First-principles data

bare (100) face of TiN, surface Ti atom (bonded to 5 N, and to N of the adsorbate; 0.1 Å below the adsorbate-free surface's top heavy atom) beside intact adsorbed aniline, surface coverage 0.86 nm⁻²
functional: RPBE ΔSCF on r2SCAN+rVV10 geometries
remark: its lab check passed, but had no case like this; its calibration, in a metal, may not carry over
E$_{B}$(Ti 2p3/2) (E$_{F}$ = 0, calibrated to one experimental line): 454.83 eV

clean C54-TiSi$_{2}$(001) slab, surface Ti atom (bonded to 8 Si, and to F of the adsorbate; 0.1 Å above the adsorbate-free surface's top heavy atom) beside intact adsorbed MoF6, surface coverage 0.64 nm⁻²
functional: r2SCAN ΔSCF on r2SCAN+rVV10 geometries
remark: its lab check passed, but had no case like this; the thin slab distorts; the surface is metastable, as it has a lower form; partly dissociated, with a bond stretched by over 18%; its calibration, in a metal, may not carry over; at best metastable, as a reacted form is lower; a bond of the surface opens
E$_{B}$(Ti 2p3/2) (E$_{F}$ = 0, calibrated to one experimental line): 454.21 eV